Simulation summary

r2SCAN predicts that V_O with added Cl near the a-SiO2/a-InGaZnO4 interface (0.7 Å into the a-InGaZnO4 from interface 2) (remark: one site in one model; a lower structure may be missing; not checked against measurements) has a binding energy with respect to atomic Cl (positive = exothermic binding) at EF = EV of amorphous InGaZnO4 of 0.82 eV, a dissociation energy for release of a free Cl atom, EF at midgap of a-InGaZnO4 of 1.58 eV and a binding energy of Cl relative to a free Cl atom (positive if bound), Fermi level at the CBM of amorphous InGaZnO4 of 2.33 eV.